MgZnSiO4 (I212121), neutral Si vacancy, 28-atom cell / PBE+D3 / theoretical largest energy gap near the Fermi level: 2.639 eV / theoretical energy gap between occupied and unoccupied states: 0.349 eV
AsLiSe2 (110) surface (C2/m, no. 12), film thickness 21.6 Å / MACE-MPA-0 (machine-learned potential) / γ_surf: 0.08 J m⁻²
Mg3P2 (Ia-3), Te substituting for P (site 1 of 2), 1 in 16 / LDA (remark: doubtful) / energy of substitution: 0.92 eV
Mo2NbSe8W (P-6m2, no. 187), neutral tungsten on the molybdenum site, periodic cell with 36 atoms / optB88-vdW / DOS within ~0.4 eV of E_F: 0.241 states/eV per atom
Hf2NbSi8Ti4Zr (Pmm2, no. 25) / PBE / DOS within ~0.4 eV of E_F: 0.573 states/eV per atom
Br2ITl3 (11-20) surface (P-6m2, no. 187), film thickness 6.8 Å / r²SCAN / theoretical min. direct gap: 2.576 eV
CdS3Zn2 (P3m1, no. 156), substitutional antimony impurity at the cadmium site, 1 out of 4 / WC / total spin moment per cell: 0.998 Bohr magnetons / largest local magnetic moment (spin contribution): 0.499 Bohr magnetons
hcp Ni (0001) surface, film thickness 12.1 Å / vdW-DF-C09 / electron work function: 5.05 eV [observed: Ni (Fm-3m): work function 5.04 eV]
C3NbTa2 (P-3m1, no. 164), neutral interstitial nitrogen, 24-atom supercell, referenced to the pure elements / r²SCAN / E_form: 4.01 eV
AlAs5Ga2In2 (P1, no. 1) / PET-MAD-S 1.6 (machine-learned potential) / formation enthalpy: -0.44 eV atom⁻¹
AuGa, (001)-oriented slab, thickness ~13 Å, Zn replacing the outermost Ga atoms / RPBE / electron work function: 4.03 eV
SnHfGe2 (R3m), (11-20) surface, 4.3 Å film / r²SCAN (remark: doubtful: it includes the strain energy of another functional's geometry) / γ_surf: 0.69 J m⁻²
F3Y (10-10) surface (P-3m1, no. 164), film thickness 6.8 Å / PBE0@PBE / electron affinity χ: 1.01 eV
MnP2Ru (100) surface (Pmn2_1, no. 31), film thickness 8.9 Å / PBEsol (remark: doubtful) / γ_surf: 2.09 J m⁻²
Hf5N7TiZr (R3m, no. 160) / PBE / DOS within ~0.4 eV of E_F: 0.331 states/eV per atom
Ga8SSe6Te (Cm, no. 8) / r²SCAN+D3(BJ) / volume: 24.8 Å³ per atom